Calculated properties

- IrRh4Al5 (No. 123): DFT-r2SCAN lattice constant a 2.979 Å, lattice constant c 14.91 Å, density 9.268 g/cm³, mean distance to the nearest neighbour 2.578 Å, shortest distance between two atoms 2.574 Å
- thallous triiodide (No. 62), (001) face, thickness t = 14.4 Å: DFT-PBEsol surface energy 0.1 J/m2
- TaSn2S3Se3 (No. 156), neutral S on the Se site (site 1 of 3), 36-atom supercell: DFT-r2SCAN density of states within about 0.4 eV of the Fermi level 0.232 states/eV per atom
- La2Pd6P (No. 166), (0001) face, thickness t = 17.0 Å: HISS density of states within about 0.2 eV of the Fermi level 0.204 states/eV per atom
- AgCl (R3m), S substituting for Cl (site 2 of 3), 1 in 12: MS1 (remark: doubtful: the moment doesn't fit the electron count, so bands are partly filled on this k-mesh) net spin moment of the cell 0.850 μB, largest spin moment on one atom 0.197 μB
- PbCd2STe2 (No. 156), neutral Pb vacancy defect, vs. pure elements, 24 atoms/cell: DFT-HSE06 (remark: doubtful: it includes the strain energy of another functional's geometry) defect formation energy 2.4 eV
- Co2Pd2Ni3 (Imm2), (100) surface, 3.9 Å film: DFT-PBEsol net moment 1.0 μB/atom
- TaTe2Se2 (No. 28): DFT-PBEsol energy of formation -0.4 eV/atom
- Ag8In2Ga (No. 12): DFT-r2SCAN energy of formation 0.0 eV/atom
- SrGa6 (No. 125), (101) face, thickness t = 11.9 Å: HISS calculated band gap 0.0 eV
- Ti2Ir6B (No. 225), neutral Ir vacancy defect, 36-atom supercell: DFT-HSE06 density of states within about 0.4 eV of the Fermi level 0.269 states/eV per atom
- InBiO2, (10-10)-cut slab, roughly 9 angstroms thick, using the ordered phase's crystallographic axes, outermost bismuth atoms replaced by arsenic: rev-vdW-DF2 calculated band gap 0.0 eV
- ZrPd2Ag (No. 123): DFT-r2SCAN density of states within about 0.4 eV of the Fermi level 0.392 states/eV per atom
- ScNb2Si2 (No. 127), (100) face, thickness t = 13.7 Å: DFT-r2SCAN density of states within about 0.2 eV of the Fermi level 0.679 states/eV per atom
- Hf4Ru3Ir (I4/mmm), (100) surface, 4.6 Å film: DFT-HSE06 work function 4.1 eV
- Hf2GaN (No. 194), (10-10) face, thickness t = 13.8 Å: r²SCAN+SOC work function 4.0 eV